First-principles data

Within rev-vdW-DF2, Rh(Me-amd) adsorbed on Si-terminated MnP-type RhSi(011) (axes b < a < c) precovered with 15.2 Si per nm² (1.58 nm² cell, Me-amd: N,N'-dimethylacetamidinate) is found to have a closest Rh(ads)–Si(surf) contact of 2.32 Å, a closest N(ads)–Si(surf) contact of 1.80 Å, a d_max(C-N) within the adsorbate of 1.46 Å, a C–C bond distance in the adsorbate of 1.50 Å and a Rh–N bond distance in the adsorbate of 2.17 Å.